crystal, space group, method, density of states within about 0.2 eV of the Fermi level [states/eV per atom], spin polarisation near the Fermi level [%], largest spin moment on one atom [μB]
Fe5Si, P-62m, OFR2, 1.089, 33.78, 1.204
Co6FePt, "Cmmm, orthorhombic", LDA, 1.207, -53.31, 2.508